Computed values

We ran r2SCAN on HSE06 geometries on In on Ga's site next to Mn on Ga's site in wurtzite GaN (space group P63mc) (charge 0, spin 2, about Cs symmetry, nucleus: Ga with 4 N at 1.94 Å, 3.26 Å from the atom with the most spin, mean of 2 alike) and found that its nuclear quadrupole coupling constant (NQCC) of gallium-69 is 5.16 MHz and its spin density integrated over the atom's Voronoi cell is 0.008 electrons.